PBEsol run on SrZrO₃ [Pnma] finished: ΔH_f = -3.4 eV/atom; vs measured: formation enthalpy -1767.3 kJ/mol (298 K)
SevenNet-0 (machine-learned potential) run on Ti3V3GeSi2 [P-6] finished: ΔH_f = -0.6 eV/atom
PBE+D3(BJ) run on W₂Se₃Te [P3m1] finished: ΔH_f = -0.4 eV/atom
PET-OMat-S (machine-learned potential) run on SbGa₂PAs₂ [Imm2] finished: ΔH_f = 0.0 eV/atom